adsorbed CCHC on Rh(211) with preadsorbed O at 19.7 atoms/nm² (simulation cell of 1.07 nm² in the surface plane) was studied in rev-vdW-DF2 (remark: the surface itself rearranges; the layer rearranges into a higher form than its reference, and a lower one may exist; may include a further rebuilding of the surface), where its shortest bond from adsorbate C to surface Rh equals 1.95 Å, its C-C bond length within the adsorbate equals 1.43 Å and its C-H bond length within the adsorbate equals 1.10 Å.